{"formula": "alpha-tin monoxide", "sg": "P4/nmm, #129", "xc": "r2SCAN+rVV10", "remark": "doubtful: it includes the strain energy of another functional's geometry", "relative energy E_rel (reference: Cmc21 structure) [meV atom⁻¹]": -150.2}